Simulation summary

| Compound | Symmetry | Case | Theory | E_form [eV] |
|---|---|---|---|---|
| SrGa2S2Se2 | Cccm | neutral Ga vacancy, 42-atom cell, from the pure elements | PET-OMat-S+D3(BJ) (machine-learned potential) | 3.97 |
| Zn2SiGeP4 | I-4 | neutral Zn vacancy (site 2 of 2), 40-atom cell, from the pure elements | r2SCAN meta-GGA | 3.55 |
| MgAg₆Al | P4/mmm, tetragonal | neutral Ag-site vacancy (V_{Ag}) (site 1 of 2), vs. pure elements, 32 atoms/cell | PET-OMat-S (machine-learned potential) | 0.76 |
| FeCo2S4 | I41/amd | neutral Fe-on-Co antisite, 28-atom cell, from the pure elements | r2SCAN meta-GGA | 0.57 |